With LAK on r2SCAN geometries, we obtain for heavily doped InAs (F-43m) with 1.56% substitution of As by P ([P] = 2.8×10²⁰ cm⁻³) (non-SOC calculation, ordered array of charge-neutral dopants, undoped r2SCAN+rVV10 cell parameters) (remark: not checked against measurements) a calculated band gap of the undoped host of 0.589 eV and a calculated gap between the doped cell's filled and empty bands (at the sampled k-points) of 0.593 eV. With r2SCAN, we obtain for anatase TiO2 (I41/amd) with Hf/(Hf+Ti) = 6.25% (1.8×10²¹ cm⁻³) (periodic charge-neutral doping, pristine r2SCAN lattice constants, SOC not included) (remark: not checked against measurements) a calculated band gap of the undoped host of 2.548 eV and a calculated gap between the doped cell's filled and empty bands (at the sampled k-points) of 2.586 eV. With HSE06 on r2SCAN geometries, we obtain for ZnO (P63mc) with Ge on 6.25% of the Zn sites (2.6×10²¹ cm⁻³) (periodic array of neutral dopants, at the undoped r2SCAN lattice, site symmetry m, no spin-orbit coupling) (remark: not checked against measurements) a calculated band gap of the undoped host of 2.514 eV and a calculated gap between the doped cell's filled and empty bands (at the sampled k-points) of 2.005 eV. Calculations on cubic SrTiO3 (Pm-3m) containing 1.0×10²¹ cm⁻³ substitutional Nb on Ti sites (6.25% site fraction) (periodic charge-neutral doping, pristine r2SCAN lattice constants, SOC not included) with HSE06 on r2SCAN geometries (remark: not checked against measurements) yield a calculated band gap of the undoped host of 3.306 eV. Calculations on SiGe (F-43m) with S on 3.12% of the Ge sites (7.3×10²⁰ cm⁻³) (ordered alloy, periodic array of neutral dopants, at the undoped r2SCAN lattice, site symmetry -43m, no spin-orbit coupling) with TASK on r2SCAN geometries (remark: not checked against measurements) yield a calculated band gap of the undoped host of 1.105 eV. With LAK on r2SCAN geometries, we obtain for the 4H polytype of SiC (P6₃mc) in which vanadium occupies 1.56% of the silicon sites (7.6×10²⁰ dopants per cm³) (charge-neutral periodic doping, quasicubic site bonded to 4 carbon atoms, cell fixed to the undoped r2SCAN lattice, dopant site symmetry m, no spin-orbit interaction) (remark: not checked against measurements) a calculated band gap of the undoped host of 3.008 eV. With r2SCAN, we obtain for GaAs (F-43m) with Sc on 6.25% of the Ga sites (1.4×10²¹ cm⁻³) (periodic array of neutral dopants, at the undoped r2SCAN lattice, no spin-orbit coupling) (remark: not checked against measurements) a calculated band gap of the undoped host of 0.925 eV and a calculated gap between the doped cell's filled and empty bands (at the sampled k-points) of 1.222 eV. With HSE06 on r2SCAN geometries, we obtain for AlN (space group P63mc) doped with 3.0×10²¹ cm⁻³ C (6.25% of the Al sublattice) (dopants neutral and periodically arranged, cell fixed at undoped r2SCAN, Wyckoff site symmetry m, no SOC) (remark: not checked against measurements) a calculated band gap of the undoped host of 5.584 eV. Calculations on ZnO (space group P63mc) doped with 2.6×10²¹ cm⁻³ Tl (6.25% of the Zn sublattice) (periodic charge-neutral doping, pristine r2SCAN lattice constants, SOC not included) with TASK on r2SCAN geometries (remark: not checked against measurements) yield a calculated band gap of the undoped host of 2.068 eV.